First-principles data

rev-vdW-DF2 predicts that the reaction OC(O)CFO* → OC(O)CO* + F* on Cu(111) has a r(C···F) of the scissile bond in the transition structure of 1.85 Å, an imaginary frequency of the transition state (magnitude, rigid slab) of 187 cm^-1, a net charge on the adsorbate at the saddle point (Bader partitioning) of -1.11 e and a ZPE correction to the forward barrier of -0.10 eV.
r²SCAN+rVV10 predicts that the reaction Ag* + Cl* + Hacac(g) → Ag(acac)* + HCl(g) at a top Ag atom (originally bonded to 4 Cl) on AgCl(100) (1.81 nm² cell) (remark: not checked against measurements; the whole slab distorted, so it may not be the real surface) has a reaction energy of the ligand's uptake of 0.77 eV.
optB86b-vdW on r²SCAN geometries gives solute Cu atoms in B2Zr (space group P6/mmm, no. 191) (chemical potentials bounded by the elemental phases or spontaneous vacancy formation, competing compounds not considered) (remark: not checked against measurements; may not be converged with the cell's size; this route is in doubt) an activation energy for interstitial diffusion at equilibrium under Zr-rich conditions, referenced to the most stable site of 8.08 eV and an activation energy for interstitial diffusion at equilibrium under B-rich conditions, referenced to the most stable site of 7.23 eV.
rev-vdW-DF2 with HSE06 band edges gives As on Ba's site in tetragonal BaTiO3 (space group P4mm) (with the pure elements as reservoirs) (remark: the perfect host is probably unstable at 0 K; not checked against measurements) a ΔHf (EF = E_VBM + Eg/2) of 4.65 eV and a thermodynamically stable charge state at EF = E_VBM + Eg/2 of 1 e.
r2SCAN gives C on O's site in HfZrO4 (space group P21) (an ordered alloy, on the 2a site with 2 Zr + 2 Hf + 4 O neighbours at a mean 2.38 Å) a no. of unpaired e⁻ (charge +6) of 0.0, a no. of unpaired e⁻ (charge +4) of 0.0, a no. of unpaired e⁻ (charge +3) of 1, a no. of unpaired e⁻ (charge +1) of 1, a no. of unpaired e⁻ (charge 0) of 0.0 and a no. of unpaired e⁻ (charge -1) of 1.
r²SCAN+rVV10 predicts that the etch step (*Si)SiF3 + HF(g) → *SiH + SiF4(g) (HF breaking the last Si-Si back bond; once the site has reacted with 2 F2) on mono-F-terminated Si(111), one F per top-layer Si (surface area of 1.15 nm² per cell) (remark: an adsorbed atom starts beneath the surface) has a length of the newly formed Si-H bond in the product of 1.47 Å.
HSE06 on r²SCAN geometries predicts that a Zn atom (bonded to 4 O at 1.88 to 2.12 Å) in amorphous InGaZnO_x (In/Ga/Zn molar ratio 2/2/1) (sample 2, generated by quenching, no defect introduced) (remark: such values missed their lab check; a learned potential made the glass; the sign means little, as η is near 1) has a ⁶⁷Zn NQCC (C_Q) of -23.7 MHz.
r²SCAN+rVV10 gives the reaction aniline → C6H6N* + H* (by C-H scission, with the H going to the surface's N) on clean (100) surface of TiN (A = 1.16 nm² per cell) a dTS(H–N) of the bond formed in the reaction of 1.22 Å, a C–H separation at the saddle point for the bond that breaks of 1.53 Å and a lower limit of the transition-state imaginary frequency of 1024 cm^-1.
ωB97X-D3(BJ) gives the gas-phase reaction Si(CH3)3(N(CH3)2) + HOSiH2OSiH2OH → Si(CH3)3(OSiH2OSiH2OH) + HN(CH3)2 (second reactant: a molecular model of a pair of neighbouring silanols; surface modeled: silica) an entropy of activation at 298 K and 1 bar (singlet pathway, from separated reactants) of -224.3 J/(mol K) and a ZPE correction to the singlet barrier height measured from the isolated reactants of 16.1 kJ mol⁻¹.
PBEsol ΔSCF on r²SCAN+rVV10 geometries gives a surface Zn atom (bonded to 3 O, and to O of the adsorbate; 1.6 Å below the adsorbate-free surface's top heavy atom) beside intact adsorbed MeOH on clean a-InGaZnO4 slab (adsorbate coverage of 0.86 per nm²) (remark: its lab check passed, but had no case like this; one small patch, and a learned potential made the glass) a Zn 2p3/2 CLS relative to the substrate component of 0.35 eV.
optB88-vdW//r²SCAN+rVV10 predicts that the reaction C4H12NOSi* + H2 → C4H13NOSi + H* at a full inhibitor layer of bis(dimethylamino)dimethylsilane (bound by SiMe2(NMe2)2 + H* → SiC4H12N* + C2H7N; 2.3 per nm²) on monoclinic ZrO2(-111), hydroxylated (4.5 bridging OH per nm²) (A = 1.33 nm² per cell) (remark: r2SCAN+rVV10 missed its lab check on layers' densities and losses; a higher saddle may lie on the way) has an activation barrier from the adsorbed state of 1.79 eV and a ΔETS (vs. separated reactants) of 1.67 eV.
HSE06 on r²SCAN geometries predicts that an interstitial In atom in OSG (SiCOH) with two methyl groups per three Si atoms (in charge state +1, mean value across supercells) (remark: not checked against measurements; the glass is a bond-switching model) has a ΔE‡ for 10 Å migration from the lowest-energy site of 0.78 eV.
r2SCAN gives vacancy-assisted diffusion of substitutional zirconium on silver sites in face-centered cubic Ag (path: the lowest for long-range travel) (remark: a rival form or path lies close; the same calculation in PBEsol missed its lab check) a migration volume ΔVm = ∂Em/∂P of 0.5 Å³, a strain derivative of the migration barrier for biaxial strain in the (111) plane (tensile positive), minimum over orientations of -29 meV/%, a strain derivative of the migration barrier for biaxial strain in the (111) plane (tensile positive), maximum over orientations of 22 meV/%, a min. dE_m/dε over orientations (uniaxial stress ∥ [100], tensile ε > 0) of -56 meV/% and a largest (most positive) strain coefficient of the migration energy among orientations, under uniaxial tension along [100] of 27 meV/%.
scalar-relativistic r²SCAN predicts that a free pair of neutral gallium and rhodium atoms (lowest-lying state found, unrestricted orbitals) has a twice the total spin projection (2S_z) at 0.35 Å of 2, a twice the total spin projection (2S_z) at 0.4 Å of 2, a twice the total spin projection (2S_z) at 0.45 Å of 2, a twice the total spin projection (2S_z) at 0.5 Å of 0.00, a twice the total spin projection (2S_z) at 0.6 Å of 0.00 and a twice the total spin projection (2S_z) at 0.7 Å of 0.00.
r2SCAN gives a substitutional tungsten impurity at the aluminum site (WAl) in wurtzite AlN (in the q = +3 charge state) a nearest-neighbor W–N distance (3 N atoms) of 1.88 Å, a spring constant along the W–N axis for each of the 3 nearest N atoms of 25.1 eV/Å², an interatomic distance r(W–N) to the 4th closest N atom of 1.88 Å and a k_stretch(W–N) for the 4th nearest N of 23.5 eV/Å².
CCSD(T)//ωB97X-D3(BJ) gives the gas-phase ion-pair formation e⁻ + RhO(OH)2 → Rh(OH)2⁺ + O⁻ + e⁻ (remark: not checked against measurements; some of this molecule's thresholds have a large triples correction; a ground state's spin is unsure) a thermodynamic energy threshold E_thr at 0 K of 11.68 eV.
RPBE//rev-vdW-DF2 gives the reaction Al(C2H5)3F* → Al(C2H5)2F* + C2H5* on Al-terminated Al3Ti(110) (remark: this method puts whole depositions too far uphill) a ΔE_rxn (species adsorbed separately) of -0.12 eV.
scalar-relativistic PBE0 gives a free pair of neutral lithium and antimony atoms (zero of energy at infinitely separated atoms, lowest electronic state obtained) (remark: not checked against measurements) an interaction energy at a separation of 0.35 Å of 893.4 eV, an interaction energy at a separation of 0.4 Å of 636.9 eV, an interaction energy at a separation of 0.45 Å of 470.2 eV, an interaction energy at a separation of 0.5 Å of 357.5 eV, an interaction energy at a separation of 0.6 Å of 217.1 eV and an interaction energy at a separation of 0.7 Å of 133.9 eV.
r²SCAN+rVV10//rev-vdW-DF2 gives CH3CH2CHCH2 adsorbed on Rh(211) (remark: the same calculation in rev-vdW-DF2 missed its lab check on binding energies; the slab's lower magnetic state isn't used) a Gibbs free energy change on adsorption (harmonic) at 200 °C and 10 Pa of -0.83 eV, a Gibbs free energy change on adsorption (harmonic) at 300 °C and 10 Pa of -0.56 eV and a Gibbs free energy change on adsorption (harmonic) at 400 °C and 10 Pa of -0.29 eV.
r²SCAN+rVV10 predicts that a Hf atom (in Cl3Hf; bonded to 3 Cl, and to 2 O of the surface) of the adsorbed product of the step O-H* + HfCl4 → O-HfCl3* + HCl on OH/H-terminated GaAs(110) (one OH on each top-layer Ga, one H on each top-layer As) (adsorbate coverage of 0.74 per nm²) (remark: the surface is metastable, as it has a lower form; the product may have lower forms) has a shortest Hf–Cl bond of 2.36 Å, a maximum bond distance r_max(Hf–Cl) of 2.43 Å, a shortest Hf–O_surf bond distance of 1.89 Å, a d_max(Hf–O_surf) of 2.25 Å and a perpendicular height above the outermost heavy atom of the adsorbate-free substrate of 1.4 Å.
HSE06 on r²SCAN+rVV10 geometries predicts that tetragonal (P42/nmc) Hf0.5Zr0.5O2 with La on 18.8% of the cation sites and compensating vacancies on 4.69% of the O sites (stress-free, one quasi-random Hf13Zr13La6O61 cell) (remark: not checked against measurements; the polar phase is strongly distorted; the tetragonal cell is distorted, and is tetragonal only on average; nearer to cubic than to tetragonal) has a HOMO offset relative to the polar orthorhombic Pca2_1 phase, with levels aligned at the anions of 0.16 eV and a conduction-band-minimum shift from the polar Pca21 phase's value, anion-aligned of 0.12 eV.
DD-PBE0 on HSE06 geometries predicts that a gallium vacancy defect (VGa) in wurtzite GaN (space group P6_3mc, no. 186) (charge state -1, S = 1, approximately Cs symmetry) has a combined contribution of all gallium atoms to the net spin magnetisation of -0.02 electrons and a combined contribution of all nitrogen atoms to the net spin magnetisation of 2.02 electrons.
r2SCAN predicts that an O atom (bonded to 1 Ga and 3 Zn; 3.86 Å from the defect) at an O vacancy (charge +2; the missing O was bonded to 2 In, 1 Ga and 1 Zn; nearest metals Zn at 2.0 Å, In at 2.2 Å, Ga at 2.3 Å, In at 2.6 Å and Zn at 3.1 Å) in amorphous In-Ga-Zn oxide (In:Ga:Zn = 4:2:3) (remark: such values missed their lab check; a learned potential made the glass) has a ¹⁷O quadrupole coupling constant (C_Q) of 2.26 MHz and an EFG asymmetry parameter η of 0.75.
ωB97M-V/C-PCM//B3LYP-D4 with no outer waters gives the reaction [Co(H2O)6]²⁺ + C2H3N3 ⇌ [Co(C2H3N3)(H2O)5]²⁺ + H2O in aqueous solution (ligand, in any protonation state: 1,2,4-triazole) (remark: the same calculation in ωB97M-V/SMD missed its lab check) a binding constant expressed as log10 K at 25 °C of 2.8.